Relaxed structures from a DFT study of the reaction C4H9S* + H2 → Et2S + H* at a full inhibitor layer of diethyl sulfide (bound by Et2S → C4H9S* + ½ H2; 2.7 per nm²) on bare Cu(111)

They can include metastable forms and reference structures, such as a clean host or a free molecule. Learned potentials proposed many of the starting structures, and made any amorphous part.

A slab (C16Cu108H36S4), relaxed in r2SCAN+rVV10 with the first 54 atoms held:
164
Lattice="13.0813 0 0 -6.5407 11.3288 0 0 0 27.5" pbc="T T F"
Cu 2.907 0 6
Cu 7.267 0 6
Cu 11.628 0 6
Cu 0.727 1.259 6
Cu 5.087 1.259 6
Cu 9.448 1.259 6
Cu -1.454 2.518 6
Cu 2.907 2.518 6
Cu 7.267 2.518 6
Cu 0.727 3.776 6
Cu 5.087 3.776 6
Cu 9.448 3.776 6
Cu -1.454 5.035 6
Cu 2.907 5.035 6
Cu 7.267 5.035 6
Cu -3.634 6.294 6
Cu 0.727 6.294 6
Cu 5.087 6.294 6
Cu -1.454 7.553 6
Cu 2.907 7.553 6
Cu 7.267 7.553 6
Cu -3.634 8.811 6
Cu 0.727 8.811 6
Cu 5.087 8.811 6
Cu -5.814 10.07 6
Cu -1.453 10.07 6
Cu 2.907 10.07 6
Cu 1.454 0 8.055
Cu 5.814 0 8.055
Cu 10.174 0 8.055
Cu -0.727 1.259 8.055
Cu 3.634 1.259 8.055
Cu 7.994 1.259 8.055
Cu 1.454 2.518 8.055
Cu 5.814 2.518 8.055
Cu 10.174 2.518 8.055
Cu -0.727 3.776 8.055
Cu 3.634 3.776 8.055
Cu 7.994 3.776 8.055
Cu -2.907 5.035 8.055
Cu 1.454 5.035 8.055
Cu 5.814 5.035 8.055
Cu -0.727 6.294 8.055
Cu 3.634 6.294 8.055
Cu 7.994 6.294 8.055
Cu -2.907 7.553 8.055
Cu 1.454 7.553 8.055
Cu 5.814 7.553 8.055
Cu -5.087 8.811 8.055
Cu -0.727 8.811 8.055
Cu 3.634 8.811 8.055
Cu -2.907 10.07 8.055
Cu 1.454 10.07 8.055
Cu 5.814 10.07 8.055
Cu 0.004 0.003 10.107
Cu 2.161 1.25 10.096
Cu 6.54 1.247 10.072
Cu 10.897 1.244 10.079
Cu 0.013 2.516 10.147
Cu 4.349 2.507 10.073
Cu 8.721 2.515 10.094
Cu 2.15 3.764 10.109
Cu 6.542 3.781 10.109
Cu 10.873 3.759 10.108
Cu -0.001 5.001 10.106
Cu 4.346 5.023 10.081
Cu 8.706 4.996 10.138
Cu -2.187 6.287 10.1
Cu 2.166 6.281 10.08
Cu 6.539 6.269 10.109
Cu -0.035 7.533 10.105
Cu 8.716 7.543 10.097
Cu 4.365 7.56 10.109
Cu -2.18 8.816 10.149
Cu 2.178 8.811 10.1
Cu 6.508 8.803 10.096
Cu -4.365 10.037 10.102
Cu 4.348 10.039 10.133
Cu -0.016 10.061 10.092
Cu -2.173 11.308 10.101
Cu 2.187 11.299 10.109
Cu 7.269 0.027 12.105
Cu 11.621 0.01 12.091
Cu 9.455 1.238 12.102
Cu 5.091 1.289 12.099
Cu 2.94 2.507 12.092
Cu 7.244 2.49 12.084
Cu 11.615 2.481 12.101
Cu 5.063 3.77 12.113
Cu -1.459 4.997 12.099
Cu 2.908 5.032 12.112
Cu 0.719 6.292 12.113
Cu 5.044 6.273 12.107
Cu 9.43 6.257 12.089
Cu 2.876 7.51 12.096
Cu 7.24 7.539 12.087
Cu 0.71 8.785 12.071
Cu 7.249 10.047 12.105
Cu -3.63 11.303 12.075
Cu 0.723 1.205 12.223
Cu 7.195 5.039 12.242
Cu -1.469 7.483 12.202
Cu -3.701 8.797 12.19
Cu 2.853 10.071 12.227
Cu -1.396 10.152 12.229
Cu 9.46 3.717 12.271
Cu 0.742 3.819 12.289
Cu 5.094 8.785 12.274
S -2.343 8.427 14.1
C 9.004 3.571 14.231
C 4.884 9.095 14.245
C -1.284 9.856 14.228
S 1.386 1.833 14.313
C 0.861 3.556 14.281
H 8.349 2.707 14.392
S 7.971 5.037 14.407
S 3.119 9.462 14.42
H -0.289 9.513 14.53
H 5.389 10.036 14.483
H -0.179 3.577 14.622
H 5.129 3.952 14.666
H 7.737 0.317 14.786
H 2.8 4.335 14.837
H -2.818 11.259 14.826
H 4.842 7.043 14.935
H 10.236 0.377 14.975
H 1.486 5.484 15.027
H -0.689 6.126 14.95
H 6.421 7.827 15.035
H -5.49 10.377 14.993
H 5.364 0.494 15.083
H 10.756 2.65 15.065
H 6.238 2.671 15.146
H -2.26 4.408 15.057
C 1.756 4.432 15.144
C -1.821 10.941 15.139
C 10.16 3.555 15.216
C 5.346 7.984 15.172
H 12.459 0.982 15.304
C 5.782 3.608 15.475
H -3.063 6.692 15.532
C 3.106 10.945 15.496
C 0.415 1.014 15.645
C -2.256 7.421 15.645
C 8.232 0.097 15.739
C 6.828 4.651 15.801
C -0.903 6.765 15.811
H -0.101 7.504 15.881
C -5.578 10.956 15.92
H 6.378 5.607 16.073
H 1.689 4.18 16.211
H 5.164 8.211 16.233
H -1.871 10.631 16.193
H 8.239 1.015 16.332
H 5.161 3.394 16.35
H 9.83 3.568 16.265
H 1.098 10.679 16.268
H 3.613 10.669 16.425
H -4.589 11.005 16.376
H 0.482 1.664 16.521
H -2.507 8.096 16.467
H 7.477 4.338 16.623
H 6.837 10.409 16.591
H -0.876 6.15 16.714

A slab (C16Cu108H38S4), relaxed in r2SCAN+rVV10 with the first 54 atoms held:
166
Lattice="13.0813 0 0 -6.5407 11.3288 0 0 0 27.5" pbc="T T F"
Cu 2.907 0 6
Cu 7.267 0 6
Cu 11.628 0 6
Cu 0.727 1.259 6
Cu 5.087 1.259 6
Cu 9.448 1.259 6
Cu -1.454 2.518 6
Cu 2.907 2.518 6
Cu 7.267 2.518 6
Cu 0.727 3.776 6
Cu 5.087 3.776 6
Cu 9.448 3.776 6
Cu -1.454 5.035 6
Cu 2.907 5.035 6
Cu 7.267 5.035 6
Cu -3.634 6.294 6
Cu 0.727 6.294 6
Cu 5.087 6.294 6
Cu -1.454 7.553 6
Cu 2.907 7.553 6
Cu 7.267 7.553 6
Cu -3.634 8.811 6
Cu 0.727 8.811 6
Cu 5.087 8.811 6
Cu -5.814 10.07 6
Cu -1.453 10.07 6
Cu 2.907 10.07 6
Cu 1.454 0 8.055
Cu 5.814 0 8.055
Cu 10.174 0 8.055
Cu -0.727 1.259 8.055
Cu 3.634 1.259 8.055
Cu 7.994 1.259 8.055
Cu 1.454 2.518 8.055
Cu 5.814 2.518 8.055
Cu 10.174 2.518 8.055
Cu -0.727 3.776 8.055
Cu 3.634 3.776 8.055
Cu 7.994 3.776 8.055
Cu -2.907 5.035 8.055
Cu 1.454 5.035 8.055
Cu 5.814 5.035 8.055
Cu -0.727 6.294 8.055
Cu 3.634 6.294 8.055
Cu 7.994 6.294 8.055
Cu -2.907 7.553 8.055
Cu 1.454 7.553 8.055
Cu 5.814 7.553 8.055
Cu -5.087 8.811 8.055
Cu -0.727 8.811 8.055
Cu 3.634 8.811 8.055
Cu -2.907 10.07 8.055
Cu 1.454 10.07 8.055
Cu 5.814 10.07 8.055
Cu 0.007 0.004 10.105
Cu 6.542 1.247 10.071
Cu 10.896 1.247 10.078
Cu 2.162 1.251 10.094
Cu 0.012 2.514 10.142
Cu 4.348 2.505 10.073
Cu 8.722 2.518 10.098
Cu 2.15 3.767 10.112
Cu 6.538 3.779 10.107
Cu 10.87 3.761 10.11
Cu -0.002 5.002 10.103
Cu 4.347 5.025 10.08
Cu 8.703 4.997 10.138
Cu -2.186 6.287 10.101
Cu 2.168 6.282 10.079
Cu 6.538 6.268 10.105
Cu -0.031 7.534 10.101
Cu 8.72 7.547 10.101
Cu 4.365 7.564 10.113
Cu 2.18 8.813 10.101
Cu 6.511 8.802 10.091
Cu -4.363 10.035 10.107
Cu 4.351 10.042 10.128
Cu -0.014 10.061 10.094
Cu -2.172 11.304 10.1
Cu 2.187 11.3 10.108
Cu -2.177 8.812 10.159
Cu 7.276 0.031 12.104
Cu 11.623 0.014 12.085
Cu 9.453 1.245 12.104
Cu 5.09 1.285 12.096
Cu 2.935 2.512 12.096
Cu 7.242 2.491 12.083
Cu 11.61 2.482 12.098
Cu 5.055 3.768 12.113
Cu -1.461 4.997 12.1
Cu 2.906 5.032 12.116
Cu 0.727 6.287 12.108
Cu 5.039 6.277 12.107
Cu 9.431 6.256 12.084
Cu 2.88 7.514 12.099
Cu 7.244 7.537 12.085
Cu 0.709 8.784 12.078
Cu 7.252 10.047 12.103
Cu -3.628 11.311 12.067
Cu 0.73 1.204 12.225
Cu 7.184 5.035 12.227
Cu -1.45 7.469 12.204
Cu -3.698 8.801 12.209
Cu -1.378 10.148 12.239
Cu 2.857 10.072 12.222
Cu 9.456 3.725 12.297
Cu 0.729 3.814 12.276
Cu 5.108 8.791 12.265
S -2.415 8.467 14.073
C 4.974 9.174 14.232
S 1.345 1.848 14.334
C 0.694 3.523 14.261
C 8.993 3.631 14.262
C -1.406 9.924 14.254
H 8.392 2.732 14.437
S 7.871 5.034 14.403
S 3.209 9.523 14.409
H 5.482 10.119 14.443
H -0.363 3.451 14.525
H 5.034 3.857 14.644
H -0.437 9.613 14.646
H 3.544 0.003 14.69
H 0.602 7.627 14.664
H 7.72 0.282 14.785
H 10.216 0.483 14.918
H 2.485 4.552 14.926
H 4.924 7.139 14.959
H 6.514 7.902 15.026
H 5.159 0.583 15.053
H 6.208 2.617 15.079
H -2.311 4.579 15.065
H 0.995 5.465 15.121
H -5.444 10.388 15.085
C -2.024 11.027 15.082
H 10.754 2.819 15.187
C 1.429 4.466 15.195
C 5.443 8.077 15.174
H 12.426 0.94 15.283
C 10.13 3.715 15.265
H 0.845 7.812 15.347
C 5.715 3.524 15.435
H -3.71 7.051 15.436
C 3.144 11.023 15.461
C 8.246 0.091 15.728
C 0.368 1.018 15.655
C -3.043 7.875 15.703
C 6.721 4.602 15.774
H 6.234 5.54 16.046
C -5.585 10.99 15.989
H -3.647 8.689 16.113
H -2.152 10.746 16.139
H 1.368 4.147 16.245
H -1.358 6.623 16.21
H 5.278 8.324 16.233
H 8.211 1.008 16.322
H 5.115 3.264 16.312
H 9.779 3.785 16.305
H 1.167 10.639 16.268
H 3.682 10.789 16.383
H 0.382 1.691 16.516
H -4.615 11.095 16.477
H 7.37 4.309 16.604
C -1.931 7.448 16.636
H 6.83 10.438 16.656
H -1.24 8.269 16.835
H -2.349 7.119 17.592

A slab (C16Cu108H38S4), relaxed in r2SCAN+rVV10 with the first 54 atoms held:
166
Lattice="13.0813 0 0 -6.5407 11.3288 0 0 0 27.5" pbc="T T F"
Cu 2.907 0 6
Cu 7.267 0 6
Cu 11.628 0 6
Cu 0.727 1.259 6
Cu 5.087 1.259 6
Cu 9.448 1.259 6
Cu -1.454 2.518 6
Cu 2.907 2.518 6
Cu 7.267 2.518 6
Cu 0.727 3.776 6
Cu 5.087 3.776 6
Cu 9.448 3.776 6
Cu -1.454 5.035 6
Cu 2.907 5.035 6
Cu 7.267 5.035 6
Cu -3.634 6.294 6
Cu 0.727 6.294 6
Cu 5.087 6.294 6
Cu -1.454 7.553 6
Cu 2.907 7.553 6
Cu 7.267 7.553 6
Cu -3.634 8.811 6
Cu 0.727 8.811 6
Cu 5.087 8.811 6
Cu -5.814 10.07 6
Cu -1.453 10.07 6
Cu 2.907 10.07 6
Cu 1.454 0 8.055
Cu 5.814 0 8.055
Cu 10.174 0 8.055
Cu -0.727 1.259 8.055
Cu 3.634 1.259 8.055
Cu 7.994 1.259 8.055
Cu 1.454 2.518 8.055
Cu 5.814 2.518 8.055
Cu 10.174 2.518 8.055
Cu -0.727 3.776 8.055
Cu 3.634 3.776 8.055
Cu 7.994 3.776 8.055
Cu -2.907 5.035 8.055
Cu 1.454 5.035 8.055
Cu 5.814 5.035 8.055
Cu -0.727 6.294 8.055
Cu 3.634 6.294 8.055
Cu 7.994 6.294 8.055
Cu -2.907 7.553 8.055
Cu 1.454 7.553 8.055
Cu 5.814 7.553 8.055
Cu -5.087 8.811 8.055
Cu -0.727 8.811 8.055
Cu 3.634 8.811 8.055
Cu -2.907 10.07 8.055
Cu 1.454 10.07 8.055
Cu 5.814 10.07 8.055
Cu 0.005 0.002 10.105
Cu 2.161 1.248 10.096
Cu 6.54 1.247 10.072
Cu 10.897 1.245 10.077
Cu 0.012 2.514 10.142
Cu 4.349 2.505 10.073
Cu 8.721 2.514 10.094
Cu 2.152 3.765 10.109
Cu 6.541 3.78 10.11
Cu 10.872 3.76 10.108
Cu -0.001 5.001 10.104
Cu 4.347 5.023 10.081
Cu 8.706 4.996 10.138
Cu -2.185 6.287 10.102
Cu 2.167 6.28 10.078
Cu 6.539 6.266 10.107
Cu -0.032 7.532 10.102
Cu 8.719 7.543 10.102
Cu 4.363 7.56 10.11
Cu 2.179 8.811 10.097
Cu 6.506 8.801 10.094
Cu -4.364 10.034 10.108
Cu 4.347 10.04 10.13
Cu -0.019 10.06 10.095
Cu -2.175 11.307 10.1
Cu 2.184 11.3 10.106
Cu -2.18 8.812 10.159
Cu 7.268 0.031 12.102
Cu 11.62 0.007 12.087
Cu 9.454 1.24 12.101
Cu 5.089 1.29 12.1
Cu 2.938 2.509 12.093
Cu 7.244 2.492 12.085
Cu 11.614 2.479 12.097
Cu 5.061 3.77 12.117
Cu -1.457 4.996 12.099
Cu 2.91 5.03 12.113
Cu 0.727 6.286 12.112
Cu 5.043 6.274 12.107
Cu 9.434 6.255 12.089
Cu 2.878 7.51 12.097
Cu 7.238 7.538 12.087
Cu 0.71 8.785 12.073
Cu 7.248 10.042 12.105
Cu -3.631 11.305 12.075
Cu 0.724 1.199 12.22
Cu 7.194 5.04 12.239
Cu -1.448 7.476 12.205
Cu -3.703 8.793 12.211
Cu 2.847 10.074 12.217
Cu -1.395 10.158 12.237
Cu 9.462 3.715 12.276
Cu 0.739 3.812 12.276
Cu 5.091 8.788 12.273
S -2.357 8.435 14.076
C 9.003 3.585 14.237
C 4.876 9.125 14.24
C -1.379 9.915 14.248
S 1.327 1.821 14.328
C 0.773 3.533 14.263
H 8.342 2.726 14.403
S 7.978 5.058 14.398
S 3.116 9.505 14.41
H 5.398 10.057 14.477
H -0.276 3.528 14.566
H -0.389 9.618 14.599
H 5.108 4.035 14.682
H 7.686 0.323 14.788
H -2.996 11.254 14.786
H 10.187 0.443 14.93
H 2.66 4.401 14.876
H 0.464 7.526 14.906
H 5.152 0.58 15.041
H -2.234 4.39 15.043
H 4.759 7.084 14.952
H 6.372 7.792 14.996
H 10.718 2.64 15.115
H 6.199 2.731 15.144
H 1.27 5.459 15.076
H -5.511 10.386 15.105
C -1.987 10.996 15.117
H 12.371 0.953 15.24
C 10.152 3.568 15.229
C 1.607 4.425 15.166
C 5.312 8.003 15.167
H -2.654 6.48 15.366
C 5.765 3.676 15.481
C 3.088 11 15.469
C 0.305 1.029 15.635
H 0.734 7.699 15.58
C 8.204 0.116 15.732
C -2.573 7.524 15.671
C 6.836 4.697 15.798
H 8.393 7.881 15.847
C -5.663 11.003 15.998
H 6.406 5.661 16.074
H 1.537 4.134 16.224
H -1.636 7.66 16.214
H 5.175 8.247 16.231
H -2.032 10.715 16.179
H 8.198 1.034 16.325
H 9.819 3.631 16.276
H 1.098 10.682 16.272
H 5.152 3.472 16.363
H 3.616 10.747 16.392
H 0.306 1.715 16.485
C -3.788 7.965 16.457
H -4.699 11.112 16.495
H 7.484 4.372 16.616
H 6.743 10.462 16.665
H -3.698 8.998 16.792
H -3.916 7.329 17.338

A slab (C16Cu108H36S4), relaxed in r2SCAN+rVV10 with the first 54 atoms held:
164
Lattice="13.0813 0 0 -6.5407 11.3288 0 0 0 27.5" pbc="T T F"
Cu 2.907 0 6
Cu 7.267 0 6
Cu 11.628 0 6
Cu 0.727 1.259 6
Cu 5.087 1.259 6
Cu 9.448 1.259 6
Cu -1.454 2.518 6
Cu 2.907 2.518 6
Cu 7.267 2.518 6
Cu 0.727 3.776 6
Cu 5.087 3.776 6
Cu 9.448 3.776 6
Cu -1.454 5.035 6
Cu 2.907 5.035 6
Cu 7.267 5.035 6
Cu -3.634 6.294 6
Cu 0.727 6.294 6
Cu 5.087 6.294 6
Cu -1.454 7.553 6
Cu 2.907 7.553 6
Cu 7.267 7.553 6
Cu -3.634 8.811 6
Cu 0.727 8.811 6
Cu 5.087 8.811 6
Cu -5.814 10.07 6
Cu -1.453 10.07 6
Cu 2.907 10.07 6
Cu 1.454 0 8.055
Cu 5.814 0 8.055
Cu 10.174 0 8.055
Cu -0.727 1.259 8.055
Cu 3.634 1.259 8.055
Cu 7.994 1.259 8.055
Cu 1.454 2.518 8.055
Cu 5.814 2.518 8.055
Cu 10.174 2.518 8.055
Cu -0.727 3.776 8.055
Cu 3.634 3.776 8.055
Cu 7.994 3.776 8.055
Cu -2.907 5.035 8.055
Cu 1.454 5.035 8.055
Cu 5.814 5.035 8.055
Cu -0.727 6.294 8.055
Cu 3.634 6.294 8.055
Cu 7.994 6.294 8.055
Cu -2.907 7.553 8.055
Cu 1.454 7.553 8.055
Cu 5.814 7.553 8.055
Cu -5.087 8.811 8.055
Cu -0.727 8.811 8.055
Cu 3.634 8.811 8.055
Cu -2.907 10.07 8.055
Cu 1.454 10.07 8.055
Cu 5.814 10.07 8.055
Cu 0.005 0.005 10.107
Cu 2.161 1.249 10.095
Cu 6.541 1.246 10.071
Cu 10.897 1.246 10.079
Cu 0.013 2.517 10.146
Cu 4.349 2.505 10.072
Cu 8.722 2.514 10.094
Cu 2.152 3.765 10.11
Cu 6.541 3.78 10.109
Cu 10.872 3.76 10.109
Cu -0.002 5.002 10.106
Cu 4.347 5.024 10.081
Cu 8.705 4.995 10.138
Cu -2.186 6.286 10.099
Cu 2.166 6.28 10.078
Cu 6.538 6.266 10.108
Cu -0.034 7.533 10.103
Cu 8.718 7.543 10.099
Cu 4.363 7.56 10.11
Cu 2.18 8.812 10.098
Cu 6.506 8.802 10.094
Cu -4.366 10.037 10.104
Cu 4.348 10.04 10.133
Cu -0.017 10.06 10.092
Cu -2.175 11.306 10.1
Cu 2.186 11.299 10.11
Cu -2.181 8.814 10.151
Cu 7.269 0.028 12.103
Cu 11.622 0.011 12.092
Cu 9.454 1.239 12.104
Cu 5.09 1.288 12.098
Cu 2.939 2.507 12.093
Cu 7.244 2.49 12.083
Cu 11.614 2.483 12.102
Cu 5.061 3.769 12.113
Cu -1.461 4.998 12.101
Cu 2.909 5.032 12.112
Cu 0.719 6.292 12.112
Cu 5.042 6.274 12.108
Cu 9.43 6.255 12.087
Cu 2.876 7.51 12.096
Cu 7.239 7.538 12.086
Cu 0.71 8.786 12.071
Cu 7.248 10.047 12.104
Cu -3.63 11.303 12.074
Cu 0.724 1.208 12.227
Cu 7.192 5.038 12.24
Cu -1.465 7.48 12.199
Cu -3.703 8.797 12.194
Cu 2.853 10.072 12.226
Cu -1.394 10.154 12.23
Cu 9.459 3.718 12.276
Cu 0.739 3.821 12.285
Cu 5.096 8.784 12.273
S -2.352 8.429 14.085
C 8.99 3.572 14.234
C 4.894 9.095 14.244
C -1.292 9.854 14.23
S 1.386 1.857 14.316
C 0.842 3.575 14.279
H 8.346 2.7 14.391
S 7.938 5.024 14.411
S 3.127 9.458 14.416
H -0.298 9.508 14.533
H 5.397 10.036 14.482
H -0.198 3.583 14.617
H 5.109 3.868 14.661
H 7.744 0.317 14.787
H 2.771 4.377 14.844
H -2.825 11.258 14.826
H 4.849 7.043 14.932
H 10.242 0.373 14.978
H 1.444 5.513 15.018
H -0.723 6.154 15.022
H 6.429 7.824 15.04
H -5.492 10.399 14.993
H 5.356 0.487 15.093
H 10.736 2.658 15.084
H -2.276 4.417 15.061
C 1.723 4.464 15.143
C -1.831 10.936 15.143
H 6.253 2.622 15.151
C 10.141 3.566 15.224
C 5.353 7.984 15.172
H 12.461 1.008 15.311
C 5.772 3.549 15.472
H -3.126 6.705 15.499
C 3.111 10.939 15.496
C 0.418 1.037 15.65
C -2.329 7.44 15.642
C 8.236 0.088 15.739
C 6.789 4.622 15.794
C -0.979 6.796 15.869
C -5.577 10.977 15.92
H -0.188 7.543 15.967
H 6.312 5.569 16.052
H 1.652 4.216 16.211
H 5.166 8.21 16.233
H -1.886 10.622 16.196
H 8.242 1 16.343
H 5.155 3.325 16.348
H 9.807 3.589 16.272
H 1.1 10.664 16.259
H -2.62 8.12 16.445
H 3.616 10.659 16.425
H -4.587 11.026 16.374
H 0.489 1.685 16.527
H 7.436 4.335 16.627
H 6.84 10.431 16.594
H -0.986 6.187 16.777

A slab (C12Cu108H28S3), relaxed in r2SCAN+rVV10 with the first 54 atoms held:
151
Lattice="13.0813 0 0 -6.5407 11.3288 0 0 0 27.5" pbc="T T F"
Cu 2.907 0 6
Cu 7.267 0 6
Cu 11.628 0 6
Cu 0.727 1.259 6
Cu 5.087 1.259 6
Cu 9.448 1.259 6
Cu -1.454 2.518 6
Cu 2.907 2.518 6
Cu 7.267 2.518 6
Cu 0.727 3.776 6
Cu 5.087 3.776 6
Cu 9.448 3.776 6
Cu -1.454 5.035 6
Cu 2.907 5.035 6
Cu 7.267 5.035 6
Cu -3.634 6.294 6
Cu 0.727 6.294 6
Cu 5.087 6.294 6
Cu -1.454 7.553 6
Cu 2.907 7.553 6
Cu 7.267 7.553 6
Cu -3.634 8.811 6
Cu 0.727 8.811 6
Cu 5.087 8.811 6
Cu -5.814 10.07 6
Cu -1.453 10.07 6
Cu 2.907 10.07 6
Cu 1.454 0 8.055
Cu 5.814 0 8.055
Cu 10.174 0 8.055
Cu -0.727 1.259 8.055
Cu 3.634 1.259 8.055
Cu 7.994 1.259 8.055
Cu 1.454 2.518 8.055
Cu 5.814 2.518 8.055
Cu 10.174 2.518 8.055
Cu -0.727 3.776 8.055
Cu 3.634 3.776 8.055
Cu 7.994 3.776 8.055
Cu -2.907 5.035 8.055
Cu 1.454 5.035 8.055
Cu 5.814 5.035 8.055
Cu -0.727 6.294 8.055
Cu 3.634 6.294 8.055
Cu 7.994 6.294 8.055
Cu -2.907 7.553 8.055
Cu 1.454 7.553 8.055
Cu 5.814 7.553 8.055
Cu -5.087 8.811 8.055
Cu -0.727 8.811 8.055
Cu 3.634 8.811 8.055
Cu -2.907 10.07 8.055
Cu 1.454 10.07 8.055
Cu 5.814 10.07 8.055
Cu 10.897 1.247 10.083
Cu 2.166 1.254 10.116
Cu 6.542 1.251 10.068
Cu 0.007 2.518 10.135
Cu 4.338 2.504 10.106
Cu 8.722 2.52 10.095
Cu 2.157 3.749 10.137
Cu 6.548 3.78 10.108
Cu 10.875 3.762 10.112
Cu -0.003 5.021 10.111
Cu 4.351 5.023 10.08
Cu -2.182 6.29 10.102
Cu 2.157 6.279 10.095
Cu 6.544 6.265 10.118
Cu -0.011 7.538 10.057
Cu 8.709 7.536 10.085
Cu 4.365 7.557 10.106
Cu -2.18 8.793 10.099
Cu 2.168 8.807 10.119
Cu 6.509 8.798 10.096
Cu -0.005 10.048 10.097
Cu 4.345 10.036 10.129
Cu -4.376 10.053 10.078
Cu -6.538 11.327 10.109
Cu -2.187 11.318 10.079
Cu 2.185 11.304 10.113
Cu 8.712 5.005 10.155
Cu 11.619 0.006 12.091
Cu 5.105 1.224 12.11
Cu 9.444 1.24 12.106
Cu 7.241 2.47 12.081
Cu 11.611 2.488 12.107
Cu 5.079 3.766 12.109
Cu -1.504 5.033 12.104
Cu 2.914 5.04 12.099
Cu -3.624 6.315 12.121
Cu 5.064 6.271 12.109
Cu 2.909 7.517 12.094
Cu 7.281 7.544 12.099
Cu -3.631 8.792 12.122
Cu 7.285 10.035 12.107
Cu -1.469 10.069 12.127
Cu -3.612 11.262 12.09
Cu 0.701 11.317 12.114
Cu 0.706 1.191 12.204
Cu 2.98 2.483 12.19
Cu 0.662 3.872 12.237
Cu 7.215 5.035 12.246
Cu 0.703 6.334 12.152
Cu -1.463 7.551 12.187
Cu 0.678 8.803 12.153
Cu 2.858 10.075 12.217
Cu 9.452 3.722 12.276
Cu 5.133 8.784 12.261
H -0.011 7.567 13.139
S 1.694 2.148 14.039
C 9.027 3.562 14.239
C 4.981 9.109 14.236
C 0.845 3.698 14.251
H 8.412 2.673 14.417
S 7.939 4.99 14.418
S 3.205 9.419 14.37
H 5.473 10.059 14.473
H 5.071 3.855 14.635
H 2.616 4.906 14.608
H 7.724 0.22 14.719
H -0.129 3.492 14.697
H 4.953 7.058 14.926
H -4.009 10.743 14.89
H 3.958 0.449 14.963
H -2.268 4.492 15.041
C 1.623 4.733 15.041
H 1.094 5.69 15.018
H 6.528 7.849 15.033
H 10.208 0.329 15.07
H 6.202 2.568 15.055
H 10.828 2.726 15.057
C 10.196 3.606 15.209
C 5.451 8.002 15.165
C 5.744 3.491 15.419
C 3.031 0.187 15.481
C 3.071 10.852 15.509
C 2.147 1.4 15.67
C 1.622 11.262 15.682
C 6.778 4.538 15.774
H 1.757 4.453 16.094
H 6.311 5.48 16.068
H 1.022 10.449 16.094
H 1.203 1.157 16.163
H 2.65 2.191 16.229
H 5.264 8.229 16.223
H 5.14 3.244 16.298
H 9.874 3.611 16.26
H 8.093 0.792 16.354
H 3.523 10.542 16.454
H -3.25 11.084 16.451
H 7.422 4.214 16.595

A molecule (C4H10S), relaxed in r2SCAN+rVV10:
15
C4H10S
C 1.097 2.214 -1.152
C 0.915 1.101 -0.134
S -0.476 0.044 -0.619
C -0.443 -1.144 0.75
C -1.546 -2.172 0.567
H 1.933 2.854 -0.868
H 0.201 2.832 -1.219
H 1.302 1.807 -2.143
H 0.713 1.513 0.858
H -0.572 -0.6 1.69
H 0.537 -1.628 0.77
H -2.526 -1.695 0.545
H -1.417 -2.722 -0.366
H -1.535 -2.89 1.389
H 1.816 0.485 -0.069
